r2SCAN+rVV10 shifted to the HSE06 gap gives ZnSnSbAs [R3m, #160] a real part of the refractive index at 589 nm with the electric field perpendicular to c of 3.77 and a refractive index n$_c$ at 589 nm of 4.81.